## cesium mercury arsenide CsHg4As3 (P4/mmm)
DFT (PBEsol) results
remark: doubtful: it relaxed to a cell whose proportions differ from the given one's by over 8%
volume: 25 A^3/atom

## TiWRu2 intermetallic (Pmma)
DFT (PBE) results
crystallographic density Dx: 12.18 g/cm^3
mean nearest-neighbour (NN) spacing: 2.608 Å
cell parameter a: 4.382 Å
unit-cell parameter b: 2.998 Å
lattice parameter c: 9.005 Å
mean distance d_avg of the 14 nearest atoms from the W site: 2.889 Å